{"compound": "ordered In0.5Ga0.5BiS", "space_group": "Cm, no. 8", "method": "LDA", "InBiS–GaBiS mixing energy (C2/m endmembers as reference) [meV/atom]": 4.593}